Computed values

| Compound | Space group | System | Theory | Remark | Result |
|---|---|---|---|---|---|
| substitutional nitrogen impurity (N_O) in an amorphous oxide of In and Zn in the atomic ratio 1:2 | - | O site, pre-defect bonds 1.95/1.98 Å to Zn and 2.17/2.28 Å to In, EF = EC, vs. ½N₂ and ½O₂ | HSE06 (relaxed in HSE06) | a learned potential made the glass; not checked against measurements, and a related check on crystals missed; one site in one model | formation energy in charge state +1 5.38 eV; formation energy in charge state 0 4.77 eV; formation energy in charge state -1 4.60 eV |
| NO adsorbed on α-quartz SiO2(0001) with 9.7 geminal silanols per nm² | - | coverage 0.70 per nm², intact | r2SCAN+rVV10 | this method missed its lab check | adsorption energy E_ads (negative = exothermic) -0.18 eV |
| oxygen vacancy near the a-SiO₂/a-InGaZnO₄ interface (model 2) | - | 5.7 Å from interface 1 on the amorphous SiO₂ side | hybrid DFT (HSE06) | one site in one model; a metastable level; this method missed its lab check | thermodynamic charge-state transition energy (+1/0) measured from the valence band top of amorphous InGaZnO₄ 0.37 eV |
| the aqueous conversion of [Zr(C3H4O3)(OH)2(H2O)3] (distorted pentagonal bipyramidal, singlet, ligand bound by 1 alcohol O and 1 carboxyl O) to [Zr(C3H4O3)(OH)2(H2O)2] (octahedral, singlet, ligand bound by 1 alcohol O and 1 carboxyl O) | - | balanced by liquid water; ligand, in any protonation state: L-lactate | r2SCAN-D4/SMD//B3LYP-D4 with no outer waters | not checked against measurements | standard ΔG at 25 °C -10.1 kJ mol⁻¹ |
| gaseous SnCl4(NMe3) | - | name: tetrachloro(trimethylamine)tin | binary-encounter-Bethe (BEB) theory on Hartree-Fock orbitals with an ωB97M-V threshold | not checked against measurements | electron-impact total ionization cross section (TICS) at 100 eV 24.4 Å²; electron-impact total ionization cross section (TICS) at 200 eV 19.0 Å²; electron-impact total ionization cross section (TICS) at 500 eV 11.0 Å²; electron-impact total ionization cross section (TICS) at 1000 eV 6.63 Å² |
| magnesium oxide | Fm3̄m, No. 225 | Hᵢ-N_O associate, charge 0, atom: Mg with 1 H at 1.86 Å, 5 O at 2.02 to 2.16 Å and 1 N at 2.21 Å, 1.9 Å from the defect | DFT (r2SCAN) | - | ground-state Bader charge of Mg 1.66 e; defect-induced change in the Bader charge on magnesium -0.01 e |
| an adlayer of EtCp on Si-terminated CoSi2(111) | - | 1.12 nm² cell | rev-vdW-DF2 | the surface itself rearranges; the thin slab's top layer has slid | electron work function at a surface coverage of 4.5 nm⁻² 3.92 eV; Δq_Bader per adsorbate (mean, negative for electron gain) at 4.5 nm⁻² -0.95 e |
| gaseous Ru(cyclo[C(CH2CH2)CHCHCHCHCH])(CH2CHCHCH2) | - | - | ωB97X-D3(BJ) | - | dipole moment 2.38 D |
| ordered PbZr₀.₅Ti₀.₅O₃ | R3m, No. 160 | point defect Hᵢ | DFT (r2SCAN) | - | Q_Bader(H), q = +1 0.57 e; Q_Bader(H), q = -1 -0.46 e |
| gas-phase dissociative electron attachment e⁻ + TiF4(SMe2) → TiF4⁻ + Me2S | - | - | PBE0-D3(BJ)//ωB97X-D3(BJ) | not checked against measurements | thermochemical threshold at 0 K -1.03 eV |
| rearrangement of Ti(NH₃)Cl₄* into Ti(HCl)(NH₂)Cl₃* on the N/Ti termination of TiN(100) | - | - | harmonic transition-state theory on RPBE//rev-vdW-DF2 | - | base-10 logarithm of the forward reaction rate constant in s⁻¹ at 200 °C -2.4; base-10 logarithm of the forward reaction rate constant in s⁻¹ at 300 °C 0.1; base-10 logarithm of the forward reaction rate constant in s⁻¹ at 400 °C 1.9; log10 of the reverse rate constant in s⁻¹ at 300 °C 10.0 |
| dissociative electron attachment to gas-phase CuF(NH₂) producing CuF⁻ and NH₂ | - | - | r2SCAN-D4//ωB97X-D3(BJ) | not checked against measurements; the double hybrid and the other functionals disagree | thermochemical threshold at 0 K 1.58 eV |
| polar orthorhombic (Pca21) HfO₂ with La on 6.25% of the cation sites and compensating vacancies on 1.56% of the O sites | - | (001) film, biaxial strain ε = -2%, one quasi-random cation arrangement in a Hf₃₀La₂O₆₃ cell | DFT (LDA) | not checked against measurements | calculated VBM–CBM gap (counting any defect levels) 3.5 eV |
| an isolated pair of neutral Cr and Te atoms | - | lowest electronic state found, relative to the separate atoms | scalar-relativistic Hartree-Fock | not checked against measurements | E_int at R = 0.7 Å 641.8 eV; E_int at R = 0.8 Å 404.4 eV; E_int at R = 0.9 Å 266.5 eV; E_int at R = 1 Å 178.3 eV; E_int at R = 1.1 Å 118.6 eV; E_int at R = 1.2 Å 78.18 eV |
| reaction Si(OH)₃-SiH₃ + F⁻ (Si-Si cleavage, aqueous, Si cluster model) | - | no further explicit waters, etchant at 1 mol/L, associative path | ωB97M-V/SMD//B3LYP-D4 | this method missed its lab check; the change with temperature is unreliable; with so few waters the separated reactants lie too high, so the etchant seems too reactive | Gibbs energy of activation at 80 °C taken as the largest increase from the reactants or any preceding minimum 18.5 kJ mol⁻¹; log10 of the per-bond transition state theory rate in s⁻¹ at 80 °C in 1 M etchant 10.1 |
| pristine α-Al₂O₃(0001) | - | surface O atom (bonded to 2 Al, and to Si of the adsorbate; 0.4 Å above the adsorbate-free surface's top heavy atom) beside intact adsorbed SiHCl3, at a coverage of 0.73/nm² | PBEsol ΔSCF on r2SCAN+rVV10 geometries | its lab check passed, but had no case like this; at best metastable, as a reacted form is lower; a bond of the surface opens | O 1s core-electron binding energy (CEBE) from the adsorbate-free substrate's vacuum level on a scale anchored to one measured line 537.26 eV; O 1s BE shift from the substrate signal 1.80 eV |
| the reaction CH3C* → CH3* + C* on Si-terminated HfSi(210) (axes b < c < a) | - | - | harmonic transition-state theory on RPBE//rev-vdW-DF2 | - | base-10 logarithm of the forward reaction rate constant in s⁻¹ at 200 °C -7.3; base-10 logarithm of the forward reaction rate constant in s⁻¹ at 300 °C -3.7; base-10 logarithm of the forward reaction rate constant in s⁻¹ at 400 °C -1.1 |
| CH₂NH₂_ads → CH₂NH_ads + H_ads on silicon-terminated tetragonal MoSi₂(112) | - | - | RPBE//rev-vdW-DF2 | the surface itself rearranges | activation barrier relative to the adsorbed reactant 1.28 eV |
| the reaction N2H4* → 2 NH2* on Ru(0001) precovered with 11.8 O per nm² | - | 1.02 nm² cell | rev-vdW-DF2 | the layer rearranges into a higher form than its reference, and a lower one may exist | dTS(N–N) of the breaking bond 2.28 Å; magnitude of the TS imaginary frequency with the slab atoms held fixed 116 cm⁻¹; transition-state net Bader charge of the adsorbate -0.17 e; ΔZPE‡ (forward) -0.15 eV |
| Ru adatom on Ru/Si-terminated Pnma Ru2Si(010) | - | unreconstructed surface | PBEsol + transition-state theory with r2SCAN vibrations | the same calculation in r2SCAN missed its lab check on pure metals' adatoms; its lowest form is Ru on Si's site plus Si adatom; this ideal face wouldn't be stable in equilibrium | log10 of the defect diffusion coefficient in cm²/s at 300 °C perpendicular to [100] -9.7; log10(δD_s / cm³ s⁻¹) at 100 °C across [100], stoichiometric crystal -39.5; log10(δD_s / cm³ s⁻¹) at 300 °C across [100], stoichiometric crystal -28.7; log10(δD_s / cm³ s⁻¹) at 400 °C across [100], stoichiometric crystal -25.7 |
| gaseous Ir(acac) | - | name: (acetylacetonato)iridium | ωB97M-V//ωB97X-D3(BJ) | a ground state's spin is unsure | Ir 6s character of the added electron's orbital in the geometry-optimised anion 66 %; Ir 5d character of the added electron's orbital in the geometry-optimised anion 8 %; O 2p character of the added electron's orbital in the geometry-optimised anion 6 %; excess-electron orbital weight outside the occupied free-atom shells (relaxed anion) 17 %; √⟨r²⟩ of the excess-electron orbital at the anion's equilibrium structure 2.0 Å |
| monoclinic zirconia | - | point defect V_O, O site with Zr coordination number 4 and average bond distance 2.21 Å, supercell moment 1 μB for charge +1, 0 μB for charge 0, metastable atomic arrangement for charge +1 | DD-r2SCAN | the host also self-traps holes; such values missed their lab check | PL FWHM (0 K, hole capture, initial charge 0) 0.51 eV |
| gaseous TiCp2Me | - | name: bis(cyclopentadienyl)(methyl)titanium | binary-encounter-Bethe (BEB) theory on Hartree-Fock orbitals with an ωB97M-V threshold | not checked against measurements; Hartree-Fock's electronic state may differ from DFT's | electron-impact total ionization cross section (TICS) at 50 eV 27.6 Å²; electron-impact total ionization cross section (TICS) at 70 eV 29.0 Å²; electron-impact total ionization cross section (TICS) at 100 eV 28.1 Å²; electron-impact total ionization cross section (TICS) at 200 eV 22.1 Å²; electron-impact total ionization cross section (TICS) at 500 eV 13.0 Å²; electron-impact total ionization cross section (TICS) at 1000 eV 7.85 Å² |
| elementary step CCHCHC(C)CHC* + * → CCHCHCC* + CHC* on Rh(211) | - | - | optB88-vdW//rev-vdW-DF2 | the same calculation in rev-vdW-DF2 missed its lab check | activation barrier relative to the adsorbed reactant 1.21 eV |
| clean W(110) compared with amorphous SiO₂ with an OH density of 4.1 nm⁻² | - | initial uptake of tetrakis(dimethylamido)zirconium after the inhibitor (dimethylamino)trimethylsilane (100 Pa; a layer with a one-molecule gap in each cell wherever it stays), precursor partial pressure 10 Pa | transition-state theory on optB88-vdW//r2SCAN+rVV10 (no better than guessing on published processes) | r2SCAN+rVV10 missed its lab check on sticking probabilities; first steps on ideal surfaces, not a film's selectivity; one patch of a glass that a learned potential made; the slab has a lower form; this approach missed its lab check on selectivity; uptake on SiO2 is rough | log10 of the ratio of the uptake rate on W(110) to that on SiO₂ at 150 °C 1.4; log10 of the ratio of the uptake rate on W(110) to that on SiO₂ at 250 °C 2.9 |
| polar orthorhombic ZrO₂ whose cation sites are 12.5% Gd and 6.25% Ti, with 3.12% of the O sites vacant to compensate | - | zero stress, single Zr₂₆Gd₄Ti₂O₆₂ SQS, homogeneous polarization switching via the tetragonal phase | HSE06 on r2SCAN+rVV10 geometries | not checked against measurements; the polar phase is strongly distorted; the tetragonal structure is distorted; the reversed state isn't stable | barrier for reaching the tetragonal structure 26.0 meV per formula unit |
| diamond cubic silicon | - | Nᵢ-C_Si associate, charge 0, spin 1/2, about C1 symmetry, nucleus: Si with 4 Si at 2.32 to 2.41 Å, 2.37 Å from the atom with the most spin | hybrid DFT (HSE06) | - | ∫(ρ↑ − ρ↓) dV over the atom's Voronoi cell 0.044 electrons; atomic s spin population ρs (PAW sphere) 0.005 electrons; integrated p spin density inside the atomic PAW sphere 0.007 electrons; d-projected spin magnetization within the atom's PAW sphere 0.004 electrons |
| the gas-phase protolysis AlCl3 + HI → AlCl2I + HCl | - | - | CCSD(T)//ωB97X-D3(BJ) | the same calculation in ωB97M-V missed its lab check on activation energies; the saddle lies below the separated products; its basis overbinds saddles with such heavy atoms, so the barrier is probably too low | ΔH‡(298 K) relative to separated reactants on the singlet surface 2.6 kJ mol⁻¹ |
| wz-AlN with a cation-site Sb concentration of 8.33% | - | zero external stress, random alloy modelled by one Al₄₄Sb₄N₄₈ SQS | r2SCAN+rVV10 | - | mean basal-plane Born effective charge of Al (⊥ c) 2.62 e; mean Born dynamical charge of Al along [0001] or [001] (c axis) 2.77 e; mean basal-plane Born effective charge of Sb (⊥ c) 2.51 e; mean Born dynamical charge of Sb along [0001] or [001] (c axis) 3.12 e; mean basal-plane Born effective charge of N (⊥ c) -2.61 e; mean Born dynamical charge of N along [0001] or [001] (c axis) -2.80 e |
| a-InGaZnO₄ obtained at a quenching rate of 3 K ps⁻¹ | - | Zn atom (bonded to 5 O at 1.96 to 2.30 Å), non-defective cell, melt-quench realization 5 | HSE06 on r2SCAN geometries | such values missed their lab check; a learned potential made the glass; the sign means little, as η is near 1 | QCC C_Q for Zn-67 -21.0 MHz |
| free pair of neutral gallium and lutetium atoms | - | lowest-energy state found, with respect to the isolated atoms | scalar-relativistic LDA | not checked against measurements | E_int at R = 1.4 Å 27.26 eV; E_int at R = 1.5 Å 17.83 eV; E_int at R = 1.6 Å 11.54 eV; E_int at R = 1.8 Å 4.478 eV; E_int at R = 2 Å 0.783 eV; E_int at R = 2.2 Å -1.104 eV |
| oxygen vacancy near the a-HfO₂/a-SiO₂ interface | - | 0.8 Å into the amorphous SiO2 from interface 1, total charge 0, reaction: the O vacancy + H2 → 2 H on its cations | r2SCAN+rVV10 | one path at one site in one model; the bonds that change differ from those named; may include a change elsewhere in the stack; not checked against measurements | Ea,fwd 2.71 eV; reverse energy barrier 1.91 eV; energy difference between final and initial states, E_f − Ei 0.81 eV |